Computed values

With hybrid DFT (HSE06), we obtain for the (11-20) SrMgAg2Zn2 surface [P-3m1] (9.0 Å thick film) a vacuum work function of 3.54 eV.